First-principles data

the reaction N2H4* → NH2NH* + H* on Rh(111) precovered with 2.0 CH2CHCH2 per nm², 1.01 nm² cell / harmonic transition-state theory on optB88-vdW//rev-vdW-DF2 (remark: the same calculation in rev-vdW-DF2 missed its lab check on clean surfaces' barriers; any barrier to entering the layer is left out) / log10 of the reaction probability per collision from the gas (300 °C, if the layer doesn't block it): -0.1